{"compound": "amorphous SiO2 with 2.1 OSiMe3 and 2.1 OH per nm²", "system": "C atom (in C6H10; bonded to 2 C, and to C of the surface) of reacted 3-hexyne (turned into C7H13 (with CH3 from the slab, on Si)), coverage 0.69 per nm²", "method": "PBEsol ΔSCF on r2SCAN+rVV10 geometries", "remark": "not checked against measurements; one small patch, and a learned potential made the glass; the surface is metastable, as it has a lower form; other products may be lower", "core-level C 1s binding-energy shift (relative to C bonded to 2 C in gaseous hexyne) [eV]": -0.63}
{"compound": "(111) surface of iridium with 25% of its fcc hollows occupied by oxygen in a 2×2 superstructure", "system": "C atom (bonded to 3 C and Ir) of intact adsorbed (1,5-cyclooctadiene)(ethylcyclopentadienyl)iridium, areal coverage of 0.98 per square nanometer", "method": "PBEsol ΔSCF on r2SCAN+rVV10 geometries", "remark": "not checked against measurements", "core-level C 1s binding-energy shift (relative to C bonded to 3 C and Ir in gaseous Ir(EtCp)(cod), after adding the adsorbate-free surface's work function) [eV]": 0.55}
{"compound": "pristine TiN(100)", "system": "C atom (in C9H24N3Zr; bonded to 3 H and N; one of 3 alike) of the adsorbed product of the step Zr(NEtMe)4 → Zr(NEtMe)3* + NEtMe*, areal coverage of 0.86 per square nanometer", "method": "r2SCAN ΔSCF on r2SCAN+rVV10 geometries", "remark": "not checked against measurements; the product may have lower forms; the hole is probably overscreened in this small cell", "core-level C 1s binding-energy shift (relative to C bonded to 3 H and N in gaseous Zr(NEtMe)4, a mean over 4 such atoms, after adding the adsorbate-free surface's work function) [eV]": -1.36, "final-state (screening) part of the C 1s shift (relative to C bonded to 3 H and N in gaseous Zr(NEtMe)4, a mean over 4 such atoms, after adding the adsorbate-free surface's work function) [eV]": -1.86}
{"compound": "4H-SiC", "space_group": "P6₃mc, hexagonal", "system": "rhodium in an interstitial position, 4H polytype, charge -1, atom: C with 4 Si at 1.75 to 2.03 Å and 1 Rh at 2.07 Å, 2.1 Å from the defect", "method": "r2SCAN ΔSCF", "remark": "such values missed their lab check", "C 1s binding energy shift with respect to the corresponding site in the pristine bulk [eV]": -0.53, "ΔEB(C 1s) relative to the perfect-crystal C site average [eV]": -0.50, "initial-state contribution to the C 1s core-level shift relative to the same site in the perfect crystal [eV]": -0.20, "final-state contribution to the C 1s core-level shift relative to the same site in the perfect crystal [eV]": -0.33}
{"compound": "clean (111) surface of copper", "system": "C atom (bonded to 3 H and Si; one of 3 alike) of intact adsorbed SiMe3(NH2), areal coverage of 1.14 per square nanometer", "method": "PBEsol ΔSCF on r2SCAN+rVV10 geometries", "remark": "not checked against measurements; the hole is probably overscreened in this small cell", "core-level C 1s binding-energy shift (relative to C bonded to 3 H and Si in gaseous SiMe3(NH2), after adding the adsorbate-free surface's work function) [eV]": -0.59}
{"compound": "aminated monoclinic HfO₂(001) slab with 3.8 NH₂ and 3.8 OH per nm², both in bridge sites", "system": "C atom (in CHO2; bonded to H and 2 O) of reacted HCOOH (split into CHO2 (on Hf) and H (on N)), areal coverage of 0.95 per square nanometer", "method": "HSE06 ΔSCF on r2SCAN+rVV10 geometries", "remark": "not checked against measurements; the surface is metastable, as it has a lower form; other products may be lower; less sure, as electrons probably drifted into a level that the hole pulls down", "EB(C 1s) − EB(C 1s of gaseous HCOOH, site bonded to H and 2 O) [eV]": -2.01}
{"compound": "Si(100)-(2×1):H,OH with one of each on every dimer and all OH along the same edge of the row", "system": "C atom (in a molecule with no bond to the surface; bonded to H, C and N; one of 2 alike) of intact adsorbed 1,3-dimethylimidazol-2-ylidene, areal coverage of 0.85 per square nanometer", "method": "HSE06 ΔSCF on r2SCAN+rVV10 geometries", "remark": "not checked against measurements; the surface is metastable, as it has a lower form; at best metastable, as a reacted form is lower", "core-level C 1s binding-energy shift (relative to C bonded to H, C and N in gaseous IMe) [eV]": 0.34}
{"compound": "O-precovered Ru(0001) (0.25 ML, hcp sites, 2×2)", "system": "C atom (bonded to H, 2 C and Ru; one of 5 alike) of intact adsorbed RuCpEt(CO)2, areal coverage of 0.99 per square nanometer", "method": "PBEsol ΔSCF on r2SCAN+rVV10 geometries", "remark": "not checked against measurements; at best metastable, as a reacted form is lower", "core-level C 1s binding-energy shift (relative to C bonded to H, 2 C and Ru in gaseous RuCpEt(CO)2, after adding the adsorbate-free surface's work function) [eV]": -0.73}
{"compound": "(101̄0) face of beta-Si₃N₄ bearing 4.5 NH₂ and 4.5 NH species per square nanometre", "system": "C atom (bonded to 3 H and N; one of 8 alike) of intact adsorbed Hf(NMe2)4, areal coverage of 0.76 per square nanometer", "method": "r2SCAN ΔSCF on r2SCAN+rVV10 geometries", "remark": "not checked against measurements", "carbon 1s core-electron binding-energy shift relative to C bonded to 3 H and N in gaseous Hf(NMe2)4, averaged over 8 such atoms [eV]": -1.93, "initial-state C 1s chemical shift relative to C bonded to 3 H and N in gaseous Hf(NMe2)4, averaged over 8 such sites [eV]": -1.17, "final-state (screening) contribution to the C 1s core-level shift relative to C bonded to 3 H and N in gaseous Hf(NMe2)4, a mean over 8 such atoms [eV]": -0.76}
{"compound": "amorphous Al₂O₃ with a surface OH density of 7.2 nm⁻²", "system": "C atom (in C10H31N5Ta; bonded to 3 H and N; one of 10 alike) of reacted Ta(NMe2)5 (turned into C10H31N5Ta (with H from the slab, on O)), areal coverage of 0.45 per square nanometer", "method": "r2SCAN ΔSCF on r2SCAN+rVV10 geometries", "remark": "not checked against measurements; one small patch, and a learned potential made the glass; the surface is metastable, as it has a lower form; other products may be lower", "ΔEb C 1s relative to C bonded to 3 H and N in PDMAT vapor [eV]": -0.03, "initial-state part of the C 1s shift (relative to C bonded to 3 H and N in gaseous Ta(NMe2)5) [eV]": 0.58}
{"compound": "clean (110) surface of tungsten", "system": "C atom (in C2H5N; bonded to 2 H and N, and to 2 W of the surface) of the adsorbed product of the step NMe2* → MeN=CH2* + H* (earlier: NMe2 is adsorbed alone), areal coverage of 0.88 per square nanometer", "method": "PBEsol ΔSCF on r2SCAN+rVV10 geometries", "remark": "not checked against measurements; the product may have lower forms", "core-level C 1s binding-energy shift (relative to C bonded to 3 H and N in gaseous HNMe2, after adding the adsorbate-free surface's work function) [eV]": -1.25}
{"compound": "clean (1̄11) face of ZrO₂ in the monoclinic phase", "system": "C atom (bonded to 3 H and C; one of 2 alike) of intact adsorbed acetone, areal coverage of 0.75 per square nanometer", "method": "r2SCAN ΔSCF on r2SCAN+rVV10 geometries", "remark": "not checked against measurements; a bond of the surface opens", "core-level C 1s binding-energy shift relative to C bonded to 3 H and C in gaseous acetone [eV]": -1.69, "initial-state part of the C 1s shift (relative to C bonded to 3 H and C in gaseous acetone) [eV]": -0.35, "final-state (screening) part of the C 1s shift (relative to C bonded to 3 H and C in gaseous acetone) [eV]": -1.34}